{"formula": "HfO₂", "sg": "#205", "xc": "DFT (PBEsol)", "highest Gamma-point phonon wavenumber of the calculated cell [cm-1]": 685.9}